The reaction [C4H9O3P]H* + HfI4 → [C4H9O3P]HfI3* + HI at a full inhibitor layer of butylphosphonic acid (bound by BuPO3H2 + OH* → PC4H10O3* + H2O; 3.4 per nm²) on amorphous SiO$_{2}$ with 4.1 OH/nm² (simulation cell cross-section 1.45 nm²) was studied in optB88-vdW//r²SCAN+rVV10 (remark: not checked against measurements; one patch of a glass that a learned potential made; the slab has a lower form), where its apparent activation energy relative to the separated reactants equals -1.55 eV and its energy barrier with respect to the adsorbed state equals 0.14 eV.
Within optB88-vdW//r²SCAN+rVV10, the reaction [C4H10O3P]H* + Ru(EtCp)(dmpd) → [C4H10O3P]Ru(EtCp)* + Hdmpd (Ru(EtCp)(dmpd) = (2,4-dimethylpentadienyl)(ethylcyclopentadienyl)ruthenium) at a full inhibitor layer of butylphosphonic acid (bound by BuPO3H2 → PC4H10O3* + ½ H2; 5.7 per nm²), less one molecule per cell, on clean ruthenium (0001) surface (simulation cell cross-section 1.57 nm²) (remark: not checked against measurements; from a constrained structure, not a true saddle; the reference layer relaxed to a lower form) is found to have an apparent activation energy relative to the separated reactants of 3.45 eV and an energy barrier with respect to the adsorbed state of 4.21 eV.
The reaction N-H* + Hf(NEtMe)4 → N-Hf(NEtMe)3* + HNEtMe (Hf(NEtMe)4 = tetrakis(ethylmethylamido)hafnium) at a full inhibitor layer of acetylacetone (enol) (bound by Hacac + NH2* → C5H7O2* + NH3; 3.4 per nm²) on amorphous Si3N4 with 4.3 NH2 and 4.3 NH per nm² (1.16 nm² cell) was studied in optB88-vdW//r²SCAN+rVV10 (remark: not checked against measurements; from a constrained structure, not a true saddle; its edge-sharing tetrahedra may be unusually reactive; one patch of a glass that a learned potential made; the slab has a lower form), where its apparent activation energy relative to the separated reactants equals 6.71 eV, its energy barrier with respect to the adsorbed state equals 7.82 eV and its ΔE$_{TS}$, inhibited minus uninhibited surface, each at its best site equals 7.66 eV.
Within HSE06-D3(BJ)//r²SCAN+rVV10, the reaction O-H* + Mo(NtBu)2(NMe2)2 → O-Mo(NtBu)2(NMe2)* + HNMe2 (Mo(NtBu)2(NMe2)2 = bis(tert-butylimido)bis(dimethylamido)molybdenum) at a full inhibitor layer of aniline (bound by aniline + OH* → C6H6N* + H2O; 4.5 per nm²) on amorphous Al$_{2}$O$_{3}$ with 7.2 OH/nm² (simulation cell cross-section 1.11 nm²) (remark: not checked against measurements; a surface atom is drawn up, over an unknown barrier; from a constrained structure, not a true saddle; one patch of a glass that a learned potential made; the slab has a lower form) is found to have an apparent activation energy relative to the separated reactants of 9.67 eV and a ΔE$_{TS}$, inhibited minus uninhibited surface, each at its best site of 10.87 eV.
The reaction Mo(CO)6 → Mo(CO)6* (between the inhibitors) at a full inhibitor layer of isopropanol (bound by iPrOH → C3H7O* + ½ H2; 4.0 per nm²) on clean tungsten (110) surface (simulation cell cross-section 1.48 nm²) was studied in r²SCAN+rVV10 (remark: not checked against measurements; the inhibitors move aside, over an unknown barrier; the top may be a constrained point on the way into the layer), where its apparent activation energy relative to the separated reactants equals 0.77 eV and its energy barrier with respect to the adsorbed state equals 1.23 eV.
The reaction MoCl5 → MoCl4* + Cl* at a full inhibitor layer of 1,2,4-triazole (bound by triazole → C2H2N3* + ½ H2; 5.6 per nm²) on bare TiN(100) surface (simulation cell cross-section 1.78 nm²) was studied in optB88-vdW//r²SCAN+rVV10 (remark: not checked against measurements; its electronic state is in doubt), where its apparent activation energy relative to the separated reactants equals 0.43 eV, its energy barrier with respect to the adsorbed state equals 1.87 eV, its ΔE$_{TS}$, inhibited minus uninhibited surface, each at its best site equals 5.50 eV and its ΔE, separated reactants → adsorbed products equals -1.17 eV.